Task: estimate the r2SCAN+rVV10 result for tetragonal PdBi4 in P4/nbm, #125.
Answer: ρλ figure of merit along the worst transport axis 16.5 ×10⁻¹⁶ Ω m²

Q: What does r2SCAN+rVV10 give for K3PmTb2Se6 in C2/m?
A: The energy separation ΔE to the next valence band is 0.00 eV.

Task: estimate the r²SCAN result for rhombohedral Sr2AuO2F in R-3m, #166.
Answer: ΔE_hull 84 meV per atom, cohesive energy (E_coh) 4.82 eV per atom, ρ 6.14 g/cc and formation energy with SOC -2.551 eV per atom

Q: What does r2SCAN+rVV10 give for Ba3YSb3 in C2/c?
A: The E_f is -1.34 eV per atom.

Q: What does r²SCAN give for tetragonal BaRh4Sn6 in I-42m, #121?
A: The ⟨q_Bader⟩(Ba) is 1.19 e, the ⟨q_Bader⟩(Rh) is -0.82 e and the ⟨q_Bader⟩(Sn) is 0.35 e.

Q: What does r²SCAN give for rhombohedral Rh10BP4 in R-3m, #166?
A: The plasma energy is 5.50 eV, the root mean square (RMS) electron velocity on the Fermi surface is 6.43 ×10⁵ m/s, the figure of merit ρ0λ is 11.0 ×10⁻¹⁶ Ω m², the lowest free-carrier plasma energy is 4.49 eV, the maximum plasma energy ħω_p is 5.94 eV and the figure of merit ρλ along the optimal transport axis is 9.35 ×10⁻¹⁶ Ω m².

Task: estimate the r2SCAN+rVV10 result for orthorhombic CsLiPu2S4 in Cmcm, #63.
Answer: Pu magnetic moment 4.72 Bohr magnetons

Q: What does r²SCAN give for orthorhombic FeRh6Ga5 in Cmmm, #65 (remark: metallic, and in good metals electrons carry most of the heat)?
A: The K/G is 2.57, the longitudinal wave speed cL is 5.57 km s⁻¹, the shear-wave speed cs is 2.82 km s⁻¹, the Debye-averaged speed of sound is 3.16 km s⁻¹, the θD is 396 K and the κph,min is 1.1 W/(m K).

Q: What does r²SCAN give for cubic Cu3MnSe4 in P-43m, #215?
A: The elastic tensor component C11 is 52.4 GPa, the elastic tensor component C12 is 17.1 GPa and the elastic tensor component C44 is 15.3 GPa.

Task: estimate the r2SCAN+U result for TlPbFeF6 in P3.
Answer: ⟨q_Bader⟩(Tl) 0.91 e, ⟨q_Bader⟩(Pb) 1.61 e, ⟨q_Bader⟩(Fe) 2.11 e and ⟨q_Bader⟩(F) -0.77 e

Task: estimate the r2SCAN+rVV10 result for monoclinic Rb2Ce2ScS6 in C2/m, #12.
Answer: occupation n_3p per S atom 4.8 and occupied S 3p band centre relative to EF -2.50 eV

Task: estimate the r²SCAN result for ZrOF2 in Pnna.
Answer: ΔE_hull 123 meV per atom, cohesive energy (E_coh) 6.38 eV per atom and ρ 3.36 g/cc

Q: What does r²SCAN give for monoclinic Ni2Zn in C2/m, #12?
A: The average volume of nickel atoms by Bader partitioning is 11.4 Å3 and the average volume of zinc atoms by Bader partitioning is 10.8 Å3.

Task: estimate the r²SCAN result for monoclinic Sc8GaSn2 in C2/m, #12.
Answer: Sn magnetic moment -0.03 Bohr magnetons

Q: What does r2SCAN+U+rVV10 shifted to the HSE06 gap give for rhombohedral cesium manganese tribromide in R-3m, #166?
A: The n∞ is 1.85, the ε_inf is 3.44, the RI at 589 nm is 1.90, the optical anisotropy Δn in the long-wavelength limit is 0.012, the optical anisotropy Δn (589 nm) is 0.013 and the Abbe number (νd) is 30.

Q: What does r2SCAN+rVV10 shifted to the HSE06 gap give for monoclinic HgPdSe2 in C2/m, #12?
A: The theoretical offset of the absorption onset above the band gap is 0.79 eV, the E_onset (direct absorption, α = 10/μm) is 2.16 eV, the absorption coefficient at 589 nm from direct transitions is 6.5 per μm and the ideal solar cell efficiency for a 0.5 μm thick absorber with direct absorption only is 12.1 %.